DFT results

With LDA on r2SCAN+rVV10 geometries, we obtain for a freestanding (210)-oriented brookite (Pbca) TiO2 film 4 cation layers thick (hkl in the 9.2 × 5.4 × 5.1 Å cell setting, 4 H2O/73 Å² adsorbed on each face) (remark: not checked against measurements; these methods wrongly put other TiO2 phases below rutile) a relative energy (bulk P42/mnm rutile plus free H2O at 0 K taken as zero) of -123.0 meV per cation and a relative energy of the corresponding bulk phase (bulk rutile, P42/mnm, taken as zero) of -31.7 meV per cation.